Relaxed structures from a DFT study of these cases:
- an O vacancy with 2 N in place of 2 O beside it near the interface of amorphous SiO2 on β-Ga2O3(-201)
- an O vacancy near the interface of amorphous SiO2 on β-Ga2O3(-201)

They can include metastable forms and reference structures, such as a clean host or a free molecule. Learned potentials proposed many of the starting structures, and made any amorphous part.

A periodic cell (Ga60N2O153Si33, charge +5, net moment 3 μB), relaxed in HSE06:
248
Lattice="10.5862 0 0 0.3246 10.5813 0 0 0 27.0751" pbc="T T T"
Ga 8.04 0.563 0.315
Ga 4.133 6.814 0.316
Ga 10.332 2.875 0.552
Ga 1.796 4.763 0.651
O 9.802 1.116 0.829
O 3.55 5.146 0.899
O 5.848 7.146 0.938
O 8.088 9.385 0.888
O 9.007 6.505 1.012
O 1.478 3.035 1.131
O 2.08 0.355 1.223
Ga 6.422 8.812 1.242
O 10.792 8.871 1.238
O 6.967 1.606 1.367
O 3.077 7.985 1.372
O 4.171 2.38 1.502
O 9.145 3.831 1.534
O 6.33 4.482 1.476
O 5.184 10.093 1.494
O 0.886 5.96 1.674
Ga 0.172 0.07 2.222
Ga 7.509 3.211 2.166
Ga 9.084 8.443 2.235
Ga 4.599 4.216 2.254
Ga 6.674 6.114 2.332
Ga 3.554 9.592 2.345
Ga 5.437 1.1 2.354
Ga 1.502 7.544 2.382
Ga 2.39 2.078 2.458
Ga 9.746 5.448 2.477
O 7.256 7.99 2.958
O 9.577 10.037 3.232
O 0.772 1.506 3.328
O 5.716 2.824 3.342
O 1.776 9.307 3.283
O 3.546 0.796 3.405
O 3.048 3.652 3.387
O 8.03 5.326 3.435
O 5.164 5.673 3.449
O 10.108 7.284 3.382
O 8.502 2.297 3.629
O 6.419 0.087 3.665
O 0.171 4.375 3.711
O 4.575 8.569 3.667
O 2.366 6.528 3.76
Ga 8.112 0.586 4.12
Ga 10.204 2.703 4.153
Ga 1.874 4.817 4.18
Ga 4.079 6.904 4.213
Ga 6.259 9.006 4.221
Ga 5.704 3.025 5.127
Ga 1.644 9.382 5.148
Ga 10.016 7.301 5.236
Ga 3.483 0.94 5.263
Ga 7.844 5.228 5.267
O 7.328 3.55 5.836
O 1.099 7.766 5.844
O 3.29 9.851 5.829
O 5.159 1.411 5.857
O 9.532 5.648 5.877
O 0.492 10.572 5.935
O 7.997 0.693 5.998
O 10.145 2.792 6.045
O 6.673 6.425 6.027
O 8.82 8.496 5.974
O 2.33 2.135 6.068
O 1.76 4.896 6.065
O 3.925 6.994 6.07
O 6.102 9.164 6.058
O 4.684 4.062 6.339
Ga 9.506 10.016 6.922
Ga 6.2 0.313 7.047
Ga 0.77 1.51 6.963
Ga 8.421 2.43 7.041
Ga 2.143 6.649 7.024
Ga 2.84 3.666 7.149
Ga 10.534 4.562 7.108
Ga 5.142 5.886 7.095
Ga 7.312 7.934 7.081
Ga 4.33 8.835 7.069
O 9.661 1.114 8.004
O 6.82 1.898 8.007
Ga 5.552 3.179 7.97
O 8.977 3.959 8.117
O 3.311 5.418 8.086
O 0.601 6.104 8.128
O 5.519 7.604 8.066
O 2.809 8.163 8.079
O 7.697 9.707 8.074
O 4.922 10.387 8.114
O 1.123 3.338 8.168
O 8.332 6.867 8.293
O 10.485 9.007 8.282
O 1.733 0.513 8.365
O 3.888 2.658 8.441
O 6.132 4.841 8.393
Ga 10.012 7.313 8.844
Ga 1.665 9.331 8.788
Ga 7.855 5.186 8.895
Ga 3.451 0.965 9.006
Ga 10.121 0.632 9.699
Ga 3.095 5.568 9.906
Ga 5.305 7.777 9.896
Ga 7.468 9.911 9.915
Ga 0.974 3.437 10.038
O 4.763 6.092 10.437
O 6.998 8.198 10.435
O 1.101 9.774 10.536
O 9.093 10.4 10.59
O 0.391 1.855 10.708
O 2.656 3.94 10.664
O 7.901 5.434 10.718
O 2.044 6.876 10.726
O 9.912 7.405 10.725
O 4.152 8.941 10.675
O 3.166 1.177 10.833
O 5.982 0.34 10.912
O 10.431 4.598 10.998
O 6.151 3.614 11.242
Ga 8.006 7.101 11.581
Ga 0.565 6.227 11.688
Ga 10.196 9.195 11.687
N 7.221 3.123 11.849
Ga 2.789 8.279 11.832
Ga 5.464 5.257 11.892
Ga 4.613 10.432 11.93
Ga 1.473 0.726 11.952
Ga 8.825 4.288 11.984
Ga 3.483 2.815 12.114
Ga 6.449 1.452 12.312
O 8.671 8.595 12.571
O 6.426 6.535 12.694
O 2.9 9.951 12.653
O 10.418 0.133 12.772
O 4.716 1.58 12.833
O 0.817 7.921 12.837
O 1.903 2.312 13.004
O 4.191 4.422 12.966
O 1.454 5.184 13.02
O 3.747 7.175 13.002
O 8.971 5.9 13.085
O 5.705 9.384 13.234
O 9.63 3.013 13.312
O 7.568 0.637 13.589
Ga 9.309 1.236 13.621
Ga 0.781 3.591 13.703
Ga 7.478 9.402 13.66
Ga 3.068 5.696 13.793
Ga 5.4 7.658 13.825
Si 8.495 6.612 14.526
Si 0.664 7.936 14.477
O 7.374 7.804 14.66
O 9.844 7.377 15.027
O 1 9.412 15.011
O 1.713 6.822 15.055
O 0.679 4.226 15.419
O 4.717 7.255 15.445
N 7.931 5.323 15.527
O 9.393 0.569 15.577
O 7.66 2.562 15.825
O 3.105 5.115 15.83
Si 1.453 5.487 16.009
Si 0.619 10.468 16.157
Si 7.208 4.031 16.336
O 5.609 4.147 16.274
O 1.241 1.166 16.365
Si 8.148 1.176 16.538
O 3.293 2.765 16.62
Si 4.071 4.145 16.79
Si 4.755 8.052 16.816
O 6.949 0.189 16.905
O 3.851 9.417 16.886
O 6.306 8.416 17.177
O 0.812 5.982 17.359
Si 2.142 1.995 17.457
O 0.418 9.632 17.481
O 8.931 1.619 17.86
O 7.787 4.034 18
O 4.119 7.187 18.039
Si 6.721 9.692 18.062
O 4.087 4.64 18.319
O 2.974 1.03 18.408
O 1.248 2.967 18.388
Si 3.76 10.08 18.385
O 9.028 6.224 18.664
O 6.296 6.063 18.756
Si 10.663 6.275 18.775
Si 8.375 2.664 18.939
O 5.338 10.082 18.857
Si 4.671 6.017 18.984
Si 0.9 9.24 18.994
Si 7.709 5.437 19.096
O 7.957 9.431 19.065
O 2.501 9.377 19.16
O 0.518 7.71 19.272
O 6.998 2.184 19.579
O 9.624 3.07 19.814
Si 0.606 3.528 19.78
O 0.592 5.137 19.766
O 10.478 10.146 19.885
Si 8.944 9.77 20.324
O 7.704 4.791 20.537
O 4.239 6.166 20.503
O 7.995 0.433 21.115
Si 6.829 1.528 21.089
O 1.326 3.082 21.115
O 5.364 0.906 21.227
O 9.078 8.521 21.329
O 3.238 10.305 21.736
Si 7.168 4.321 22.03
O 7.208 2.71 22.111
Si 4.307 5.663 22.06
Si 4.06 0.825 22.184
O 5.631 4.743 22.175
O 3.466 2.306 22.266
Si 2.276 3.364 22.403
O 2.956 4.829 22.383
O 0.868 8.787 22.556
Si 9.817 8.63 22.78
Si 2.131 9.782 22.856
O 4.487 6.915 23.047
O 8.191 4.974 23.067
O 1.161 0.581 23.367
O 9.247 9.984 23.476
O 9.328 7.323 23.589
O 4.597 0.449 23.657
O 1.388 3.124 23.757
O 3.059 9.202 24.041
Si 8.255 6.214 24.111
O 6.746 6.692 24.312
Si 0.837 1.745 24.403
Si 5.225 7.185 24.484
O 9.839 1.621 24.709
Si 4.385 9.914 24.672
Si 8.955 0.235 24.849
O 5.464 8.755 24.869
O 7.634 0.681 25.632
O 8.748 5.703 25.551
O 4.295 6.566 25.632
O 1.519 1.474 25.875
O 9.93 9.725 25.895
O 3.698 0.038 26.095
O 0.227 7.224 26.267
O 1.807 9.381 26.338
Si 2.197 0.21 26.644
Si 0.368 8.773 26.648
O 0.183 4.616 26.679
Si 9.806 6.01 26.701

A periodic cell (Ga60N2O153Si33), relaxed in r2SCAN:
248
Lattice="10.5862 0 0 0.3246 10.5813 0 0 0 27.0751" pbc="T T T"
Ga 8.016 0.613 0.383
Ga 4.105 6.869 0.381
Ga 10.299 2.894 0.64
Ga 1.786 4.777 0.697
O 9.811 1.112 0.83
O 3.537 5.18 0.867
O 5.85 7.2 0.913
O 8.07 9.413 0.893
O 8.973 6.514 1.012
O 1.459 3.039 1.122
O 2.073 0.338 1.233
Ga 6.398 8.866 1.338
O 10.765 8.89 1.259
O 6.961 1.664 1.405
O 6.323 4.49 1.446
O 3.037 8.035 1.409
O 4.139 2.394 1.474
O 5.151 10.135 1.517
O 9.097 3.865 1.556
O 0.852 6.005 1.667
Ga 4.59 4.102 2.217
Ga 0.184 0.099 2.282
Ga 5.341 1.232 2.339
Ga 7.471 3.255 2.301
Ga 6.622 6.117 2.314
Ga 9.054 8.499 2.284
Ga 2.503 2.116 2.417
Ga 1.473 7.571 2.443
Ga 3.546 9.634 2.434
Ga 9.715 5.474 2.51
O 7.24 8.017 2.977
O 0.816 1.546 3.316
O 1.72 9.342 3.332
O 9.554 10.082 3.265
O 5.813 2.893 3.448
O 3.013 3.694 3.405
O 7.986 5.325 3.432
O 5.111 5.698 3.371
O 10.07 7.306 3.395
O 3.516 0.763 3.459
O 6.401 0.114 3.62
O 8.561 2.296 3.647
O 0.158 4.395 3.706
O 4.578 8.556 3.662
O 2.346 6.55 3.772
Ga 8.06 0.628 4.179
Ga 10.255 2.703 4.202
Ga 1.866 4.835 4.219
Ga 4.073 6.89 4.242
Ga 6.233 9.061 4.257
Ga 1.557 9.463 5.227
Ga 3.443 0.962 5.306
Ga 5.629 3.101 5.256
Ga 7.806 5.245 5.28
Ga 9.958 7.351 5.27
O 1.054 7.799 5.826
O 3.242 9.861 5.827
O 5.129 1.429 5.861
O 7.316 3.576 5.856
O 9.496 5.676 5.867
O 0.072 0.077 6.01
O 6.612 6.451 5.983
O 8.754 8.554 5.958
O 7.915 0.746 6.051
O 2.273 2.166 6.052
O 10.119 2.84 6.067
O 4.47 4.284 6.05
O 1.698 4.939 6.073
O 3.878 7.061 6.079
O 6.049 9.199 6.069
Ga 2.106 6.701 7.044
Ga 9.419 10.076 7.046
Ga 6.13 0.388 7.121
Ga 0.721 1.59 7.093
Ga 8.336 2.487 7.076
Ga 2.919 3.689 7.075
Ga 10.536 4.574 7.093
Ga 5.084 5.826 7.064
Ga 7.238 7.955 7.071
Ga 4.26 8.83 7.093
O 9.522 1.257 8.102
O 1.143 3.335 8.127
O 8.979 3.992 8.144
O 3.3 5.438 8.054
O 0.578 6.109 8.105
O 5.486 7.591 8.054
O 2.712 8.224 8.091
O 7.66 9.693 8.063
O 4.885 10.379 8.086
O 6.794 1.915 8.156
O 10.45 8.971 8.226
O 1.744 0.512 8.307
O 3.941 2.634 8.337
O 6.127 4.771 8.293
O 8.29 6.851 8.254
Ga 9.978 7.302 8.819
Ga 5.61 3.115 8.914
Ga 7.81 5.193 8.888
Ga 1.543 9.422 8.851
Ga 3.422 0.962 8.964
Ga 3.102 5.581 9.88
Ga 5.297 7.77 9.905
Ga 7.524 9.774 9.938
Ga 9.311 1.437 9.97
Ga 1.035 3.416 10.001
O 4.79 6.069 10.363
O 7.031 8.069 10.403
O 9.219 10.272 10.383
O 0.45 1.793 10.569
O 2.696 3.93 10.573
O 4.197 8.998 10.626
O 5.994 0.306 10.723
O 2.058 6.815 10.727
O 9.85 7.332 10.669
O 1.351 9.461 10.687
O 3.209 1.194 10.771
O 5.57 3.306 10.787
O 10.433 4.633 10.796
O 7.679 5.231 10.759
N 8.283 2.359 11.339
Ga 5.693 5.045 11.604
Ga 0.516 6.228 11.632
Ga 10.263 9.234 11.625
Ga 8.017 7.035 11.662
Ga 2.723 8.436 11.706
Ga 6.51 1.754 11.779
Ga 1.527 0.752 11.905
Ga 3.654 2.815 11.945
Ga 8.951 4.131 11.85
Ga 4.73 10.448 11.96
O 8.696 8.662 12.441
O 6.389 6.421 12.602
O 10.435 0.205 12.68
O 4.91 1.613 12.716
O 2.996 10.055 12.677
O 4.28 4.457 12.816
O 0.806 7.867 12.805
Ga 9.128 1.455 12.899
O 2.039 2.341 12.896
O 1.424 5.142 12.91
O 3.737 7.343 12.902
O 8.982 5.899 12.957
O 5.776 9.346 13.151
Ga 3.084 5.753 13.333
O 9.758 3.147 13.365
O 7.548 0.715 13.473
Ga 7.558 9.497 13.589
Ga 0.917 3.53 13.726
Ga 5.478 7.609 13.727
Si 0.698 7.819 14.441
Si 8.492 6.493 14.533
O 7.441 7.802 14.505
O 1.821 6.72 14.963
O 9.89 7.255 14.996
O 1.037 9.301 14.977
O 0.973 4.115 15.447
O 4.778 7.233 15.358
N 7.968 5.262 15.475
O 9.306 0.245 15.716
O 7.723 2.47 15.816
Si 1.654 5.443 16.006
O 3.25 5.131 16.148
Si 0.572 10.342 16.11
Si 7.281 4.005 16.163
O 1.183 1.083 16.306
O 5.662 3.941 16.341
Si 8.141 1.069 16.498
O 3.324 2.659 16.684
Si 4.795 7.945 16.759
O 6.852 0.186 16.927
Si 4.157 4.019 16.898
O 3.862 9.299 16.895
O 6.322 8.348 17.197
O 0.859 5.996 17.286
Si 2.098 1.887 17.394
O 0.6 9.482 17.466
O 8.877 1.492 17.887
O 7.857 3.988 18
O 4.166 7.039 17.974
Si 6.707 9.657 18.044
O 2.854 0.877 18.386
O 1.214 2.851 18.363
Si 3.758 9.966 18.38
O 4.253 4.456 18.474
O 9.063 6.222 18.61
Si 10.697 6.218 18.689
O 6.361 6.054 18.796
Si 8.348 2.611 18.884
O 5.328 10.028 18.879
Si 7.773 5.374 19.02
Si 4.742 5.929 18.971
Si 0.979 9.12 18.986
O 7.961 9.414 19.057
O 2.58 9.208 19.239
O 0.555 7.609 19.324
O 6.959 2.191 19.587
Si 0.564 3.437 19.726
O 0.573 5.043 19.678
O 9.596 2.959 19.819
O 10.545 10.063 19.849
Si 8.991 9.763 20.268
O 7.793 4.8 20.518
O 4.272 6.192 20.484
O 8.102 0.468 21.056
Si 6.888 1.517 21.08
O 1.28 3.052 21.099
O 5.465 0.807 21.318
O 9.065 8.55 21.338
O 3.276 10.26 21.729
Si 7.225 4.324 21.978
Si 4.338 5.641 22.012
O 3.5 2.292 22.084
O 7.254 2.708 22.109
O 5.674 4.731 22.126
Si 4.083 0.804 22.163
Si 2.298 3.329 22.325
O 2.985 4.792 22.316
O 0.853 8.782 22.565
Si 9.791 8.67 22.789
Si 2.138 9.763 22.84
O 4.474 6.862 23.047
O 8.211 4.989 23.056
O 1.173 0.579 23.311
O 9.25 10.041 23.486
O 9.274 7.372 23.605
O 4.47 0.552 23.712
O 1.487 3.085 23.73
O 3.05 9.179 24.035
Si 8.244 6.213 24.124
O 6.714 6.623 24.342
Si 0.921 1.719 24.406
Si 5.216 7.203 24.469
O 5.534 8.796 24.649
O 9.924 1.621 24.742
Si 4.381 9.901 24.658
Si 8.991 0.263 24.891
O 8.76 5.704 25.548
O 7.677 0.742 25.664
O 4.26 6.738 25.659
O 1.665 1.42 25.826
O 9.929 9.703 25.886
O 4.072 10.463 26.142
O 10.798 7.23 26.272
O 1.796 9.369 26.335
Si 2.249 0.16 26.683
O 0.166 4.625 26.696
Si 9.798 6.013 26.733
Si 0.359 8.774 26.684

A periodic cell (Ga60N2O153Si33), relaxed in r2SCAN:
248
Lattice="10.5862 0 0 0.3246 10.5813 0 0 0 27.0751" pbc="T T T"
Ga 7.993 0.608 0.363
Ga 4.089 6.856 0.399
Ga 10.272 2.901 0.626
Ga 1.768 4.771 0.703
O 9.781 1.121 0.825
O 3.513 5.173 0.896
O 5.83 7.195 0.935
O 8.049 9.41 0.884
O 8.971 6.54 1.014
O 1.422 3.043 1.143
O 2.053 0.345 1.234
Ga 6.381 8.864 1.342
O 10.755 8.902 1.251
O 6.929 1.655 1.386
O 6.292 4.49 1.448
O 3.017 8.028 1.411
O 4.103 2.385 1.467
O 9.064 3.876 1.536
O 5.125 10.124 1.508
O 0.831 6.005 1.669
Ga 4.562 4.088 2.218
Ga 0.154 0.101 2.267
Ga 5.311 1.223 2.322
Ga 7.441 3.247 2.274
Ga 6.592 6.113 2.329
Ga 9.036 8.489 2.266
Ga 2.472 2.105 2.416
Ga 1.45 7.568 2.442
Ga 3.524 9.627 2.427
Ga 9.686 5.476 2.507
O 7.221 8.022 2.983
O 0.785 1.534 3.319
O 1.703 9.337 3.322
O 9.527 10.077 3.253
O 5.774 2.881 3.43
O 2.988 3.679 3.414
O 7.963 5.338 3.433
O 5.088 5.685 3.39
O 10.053 7.311 3.395
O 3.489 0.75 3.455
O 6.366 0.11 3.615
O 8.524 2.293 3.618
O 10.714 4.391 3.692
O 4.552 8.556 3.674
O 2.319 6.548 3.777
Ga 8.028 0.627 4.156
Ga 10.215 2.702 4.178
Ga 1.835 4.828 4.207
Ga 4.048 6.887 4.244
Ga 6.214 9.056 4.266
Ga 5.573 3.111 5.231
Ga 1.536 9.46 5.2
Ga 3.42 0.953 5.295
Ga 7.761 5.258 5.281
Ga 9.925 7.347 5.267
O 7.263 3.579 5.815
O 1.016 7.815 5.828
O 5.095 1.435 5.856
O 9.459 5.675 5.855
O 3.203 9.866 5.852
O 0.045 0.058 5.982
O 7.89 0.742 6.032
O 2.239 2.157 6.024
O 10.065 2.824 6.039
O 4.42 4.289 6.041
O 6.572 6.476 5.976
O 8.714 8.544 5.964
O 1.647 4.938 6.059
O 3.838 7.072 6.082
O 6.022 9.214 6.082
Ga 0.696 1.588 7.028
Ga 8.281 2.498 7.037
Ga 2.066 6.703 7.013
Ga 9.388 10.049 7
Ga 6.09 0.385 7.112
Ga 2.858 3.69 7.058
Ga 10.481 4.585 7.098
Ga 5.054 5.831 7.059
Ga 7.204 7.953 7.108
Ga 4.23 8.835 7.1
O 9.516 1.213 8.036
O 3.242 5.437 8.028
O 6.763 1.91 8.13
O 1.072 3.319 8.094
O 8.905 3.986 8.09
O 0.544 6.157 8.08
O 5.443 7.607 8.057
O 2.686 8.2 8.129
O 7.624 9.723 8.087
O 4.835 10.391 8.112
O 1.648 0.519 8.349
O 3.877 2.626 8.302
O 6.103 4.779 8.252
O 8.262 6.849 8.264
O 10.382 8.998 8.283
Ga 5.557 3.125 8.823
Ga 7.796 5.184 8.947
Ga 9.929 7.296 8.876
Ga 1.512 9.392 8.863
Ga 3.348 0.976 8.983
Ga 9.647 1.117 9.826
Ga 2.989 5.584 9.829
Ga 5.199 7.824 9.902
Ga 0.855 3.554 9.972
Ga 7.407 9.878 9.957
O 4.649 6.139 10.349
O 6.912 8.186 10.42
O 2.575 3.932 10.523
O 10.276 4.813 10.478
O 9.082 10.355 10.543
O 0.388 1.902 10.677
O 5.497 3.327 10.68
O 7.434 5.418 10.713
O 9.743 7.435 10.728
O 4.112 9.043 10.678
O 1.24 9.438 10.703
O 5.956 0.42 10.831
O 3.117 1.205 10.782
O 2.017 6.655 10.998
Ga 5.683 5.101 11.495
Ga 7.854 7.065 11.648
Ga 0.191 6.094 11.685
Ga 6.306 1.986 11.81
Ga 2.612 8.495 11.758
Ga 10.157 9.169 11.76
Ga 3.538 2.829 11.879
Ga 1.44 0.791 12.016
Ga 4.679 10.475 12.037
N 7.935 2.603 12.323
O 8.52 8.684 12.539
O 4.172 4.502 12.62
O 10.313 0.204 12.7
Ga 2.853 5.764 12.736
O 6.276 6.458 12.657
O 2.918 10.093 12.724
O 4.763 1.653 12.759
O 2.015 2.343 12.934
O 1.18 5.061 12.945
O 0.694 7.878 12.868
O 8.972 5.945 12.994
O 3.57 7.389 12.961
Ga 8.999 1.352 13.29
O 5.716 9.348 13.267
Ga 8.476 4.041 13.437
Ga 5.264 7.589 13.738
Ga 0.995 3.468 13.923
Ga 7.465 9.375 13.877
O 9.878 2.877 13.964
O 7.736 0.427 14.432
Si 0.735 7.816 14.514
Si 8.53 6.549 14.567
O 7.397 7.698 14.696
O 1.807 6.693 14.985
O 1.178 9.272 15.03
N 8.068 4.999 15.135
O 9.89 7.287 15.088
O 4.749 7.253 15.423
O 1.149 4.097 15.596
O 9.624 0.327 15.814
O 7.613 2.461 15.787
Si 1.749 5.49 16.082
Si 8.119 0.917 16.182
Si 7.31 3.971 16.21
Si 0.806 10.332 16.193
O 1.507 1.005 16.379
O 5.73 4.184 16.398
O 3.303 5.223 16.395
O 6.908 0.011 16.838
O 3.533 2.685 16.771
Si 4.838 7.931 16.831
Si 4.243 4.1 17.028
O 3.964 9.317 16.985
O 0.867 6.056 17.31
O 6.39 8.23 17.253
Si 2.328 1.871 17.479
O 0.798 9.427 17.522
O 8.741 1.448 17.707
O 7.916 4.039 17.936
Si 6.826 9.569 18.031
O 4.228 7.049 18.071
O 1.382 2.822 18.399
O 3.091 0.907 18.516
Si 3.908 9.963 18.483
O 4.393 4.456 18.619
O 9.125 6.238 18.648
Si 8.372 2.545 18.75
Si 10.766 6.23 18.739
O 6.445 6.082 18.912
O 5.491 9.953 18.939
O 8.11 9.336 19.007
Si 7.85 5.376 19.075
Si 4.824 5.959 19.074
Si 1.11 9.101 19.058
O 2.706 9.225 19.334
O 0.666 7.591 19.417
O 6.998 2.247 19.553
O 9.653 2.892 19.655
Si 0.615 3.396 19.699
O 0.612 5.005 19.678
O 10.643 10.058 19.876
Si 9.075 9.751 20.24
O 7.903 4.758 20.547
O 4.315 6.253 20.563
O 8.117 0.456 20.979
Si 6.923 1.53 21.023
O 1.272 3.028 21.116
O 5.481 0.859 21.287
O 9.122 8.553 21.333
O 3.304 10.275 21.759
Si 7.271 4.3 21.989
O 3.504 2.284 22.149
O 7.3 2.684 22.099
O 5.719 4.726 22.123
Si 4.371 5.631 22.057
Si 4.126 0.811 22.174
Si 2.297 3.324 22.334
O 3.011 4.778 22.322
O 0.885 8.788 22.599
Si 9.819 8.673 22.791
Si 2.168 9.774 22.864
O 8.231 4.977 23.085
O 4.489 6.837 23.11
O 1.197 0.582 23.35
O 9.259 10.046 23.474
O 9.29 7.376 23.607
O 4.566 0.51 23.701
O 1.47 3.104 23.737
Si 8.261 6.219 24.13
O 3.086 9.184 24.053
Si 0.909 1.739 24.414
O 6.735 6.634 24.361
Si 5.231 7.185 24.522
O 9.909 1.632 24.733
Si 4.412 9.909 24.68
O 5.533 8.775 24.762
Si 8.985 0.268 24.877
O 7.664 0.738 25.647
O 8.769 5.718 25.561
O 4.269 6.68 25.692
O 1.629 1.46 25.853
O 9.924 9.713 25.881
O 4.062 10.531 26.133
O 0.226 7.242 26.277
O 1.797 9.394 26.33
Si 2.238 0.194 26.68
O 0.161 4.633 26.697
Si 9.805 6.031 26.74
Si 0.362 8.79 26.676
